Simulation summary

* α-cristobalite SiO2(101) with 4.9 single silanols per nm², band of the Si-O stretch of O bonded to Hf and Si (mixed with the Hf-O stretch of O bonded to Hf and Si; motion of the slab's own bonds; one mode per cell) at the reacting site after the step O-HfCl3* + HCOOH → O-HfCl2(O2CH)* + HCl (earlier: HfCl4 binds at O-H and loses Cl as HCl), 1.6 nm² cell: PBEsol (remark: not checked against measurements; another conformer than in r2SCAN+rVV10; the product may have lower forms; rough, from few k-points) infrared intensity (per cell, summed over both in-plane directions) 230 km/mol